With PBEsol ΔSCF on r²SCAN+rVV10 geometries, we obtain for a C atom (in C2H6Al; bonded to 3 H and Al; one of 2 alike) of reacted AlMe3 (split into C2H6Al (on O) and CH3 (on Si)) on amorphous SiO2 surface at a coverage of 4.1 Si-CH3 groups per nm² (areal coverage of 0.69 per square nanometer) (remark: not checked against measurements; one small patch, and a learned potential made the glass; other products may be lower) a C 1s photoelectron binding-energy shift ΔE_b, taking C bonded to 3 H and Al in gaseous (CH3)3Al as zero of -0.54 eV.